First-principles data

At the r²SCAN level, KRuV2O8 (C2/m) shows a net magnetization of 0.0 μB/atom.